| Formula | Symmetry | Case | Theory | Remark | Result | expt. |
|---|---|---|---|---|---|---|
| CaAgO2 | C2/m | - | r²SCAN | - | V/N 13.3 Å³/atom | - |
| Hf6FeGa2 | P-62m | (21-30) face | r²SCAN | - | E_surf 1.93 J/m2 | - |
| Ni2Be | I4/mmm | (102) face | r²SCAN | - | workfunction 4.83 eV | - |
| LuAsO4 | I4_1/amd | (100) face | r²SCAN | - | IP 7.87 eV | - |
| Sr3NiZn2 | Pnma | - | r2SCAN+rVV10 | - | density 4.27 g/cm³; formation energy ΔEcp relative to the most competing phases 36 meV atom⁻¹; cohesive energy (E_coh) 2.47 eV/atom; DOS(EF) 0.71 per eV per atom | - |
| BaGaSiH | P3m1 | (01-12) face | r²SCAN | may be polar | E_surf 0.85 J/m2 | - |
| olivine Mg2GeO4 | - | - | HSE | - | theoretical energy band gap 5.45 eV | Mg2GeO4 (spinel, Fd-3m): optical gap 5.1 eV (film, spectroscopic ellipsometry) |
| La2W3O12 | C2/c | - | r2SCAN, quasi-harmonic to first order | - | αV/3 at 300 K (r2SCAN) 6.4 ppm/K; linear thermal expansivity α averaged from 300 K to 1000 K using the r2SCAN meta-GGA 7.3 ppm/K; mode-averaged Grüneisen parameter at 300 K calculated with the r²SCAN functional 0.58; thermal pressure coefficient αK_T at 300 K calculated with r²SCAN 1.19 MPa/K | - |
| Sc5Ge2 | C2/c | - | r²SCAN | - | enthalpy of formation -0.64 eV/atom | - |
| chalcopyrite CdGeP2 | - | (100) face | r²SCAN | - | E_surf 0.82 J/m2 | - |
| Sm2Cu2Tl | Cmmm | - | RPBE | −1.50 eV on another face | ΔE_OH* (RPBE) -1.83 eV | - |
| BaZr(BO3)2 | R-3c | - | HSE | - | theoretical energy band gap 6.04 eV | - |